Calculated properties

compound & system & method & remark & initial-state ΔBE(Ga 1s) vs. the Ga mean in the defect-free film [eV] & Ga 1s binding energy shift in the initial-state approximation, relative to the same atom without the defect [eV] \\
\hline
a-InGaZnO$_4$ obtained at a quenching rate of 3 K ps⁻¹ & Ga atom (bonded to 4 O; 3.96 Å from the defect) at an O vacancy (charge 0; the missing O was bonded to 1 In, 1 Ga and 2 Zn; nearest metals In at 1.5 Å, Ga at 1.8 Å, Zn at 2.2 Å, Zn at 2.7 Å and Ga at 3.5 Å) & DFT (r2SCAN) & not checked against measurements; a learned potential made the glass; includes a lasting rearrangement of the glass; with the core hole its sign may differ & 0.18 & 0.10 \\